Task: estimate the DFT-r2SCAN result for a nearest-neighbor La_Al–V_O pair in α-Al2O3 in R-3c (charge 0) (remark: such values missed their lab check).
Answer: initial-state O 1s core-level binding energy shift relative to the pristine crystal for an atom 2.4 Å from the defect center -0.35 eV, initial-state O 1s core-level binding energy shift relative to the pristine crystal for an atom 2.5 Å from the defect center -0.42 eV, mean O 1s BE shift vs. defect-free bulk in the initial-state approximation (2 atoms 2.6 Å from the defect centre, lower-valued of 2 groups at this distance) -0.36 eV, O 1s BE(defective) − BE(pristine), initial state only, 2-atom mean for the higher-valued of 2 kinds of site at 2.6 Å from the defect centre 0.31 eV, initial-state O 1s core-level binding energy shift relative to the pristine crystal for an atom 2.7 Å from the defect center 0.28 eV and initial-state O 1s core-level binding energy shift relative to the pristine crystal for an atom 2.8 Å from the defect center 0.14 eV

Task: estimate the DFT-r2SCAN result for a nearest-neighbor N_O–S_O pair in α-quartz O2Si (charge -1) (remark: such values missed their lab check).
Answer: O 1s BE shift vs. defect-free bulk in the initial-state approximation (single atom 3.8 Å from the defect centre, higher-valued of 2 environments at this distance) -0.70 eV, initial-state O 1s core-level binding energy shift relative to the pristine crystal for an atom 3.9 Å from the defect center -1.27 eV, initial-state O 1s core-level binding energy shift relative to the pristine crystal for an atom 4.2 Å from the defect center -1.28 eV, initial-state O 1s core-level binding energy shift relative to the pristine crystal for an atom 4.4 Å from the defect center -0.62 eV and initial-state O 1s core-level binding energy shift relative to the pristine crystal for an atom 4.6 Å from the defect center -0.62 eV